{"formula": "Co2PdNi6 (001)", "sg": "#12", "case": "7.1 Å slab", "xc": "hybrid DFT (HSE06)", "net moment [μB per atom]": 1.1}